DFT results

RPBE predicts that the (10-10) D019 Fe3Sn surface in No. 194 (remark: on (10−10), next to Fe) has a barrier to splitting gaseous H2 in RPBE of 0.23 eV, a transition-state energy for splitting H2 in RPBE of 0.23 eV and an energy of H2's fragments side by side in RPBE of -0.87 eV. RPBE predicts that the (10-1) TiMoS3 surface in No. 11 (remark: on (10−1), nearest to S) has a barrier to splitting gaseous H2 in RPBE of 1.76 eV. RPBE predicts that the (110) KAlTe2 surface in No. 140 (remark: on (110), nearest to Al and Te) has a barrier to splitting gaseous H2 in RPBE of 1.189 eV and a transition-state energy for splitting H2 in RPBE of 1.19 eV.